Computed values

r2SCAN+U gives Sr$_{3}$ScCrO$_{6}$ [R$\bar{3}$c, no. 167] an absolute value of the nuclear quadrupole coupling constant of scandium of 32.8 MHz, a Sc NQR frequency ν$_{NQR}$ (highest line) of 7.02 MHz, a principal EFG component V$_{zz}$ at the Cr site of -0.93 ×10²¹ V/m², an electric field gradient asymmetry η at the chromium nucleus of 0.00, an absolute value of the nuclear quadrupole coupling constant of chromium of 3.37 MHz and a Cr NQR frequency ν$_{NQR}$ (highest line) of 1.69 MHz.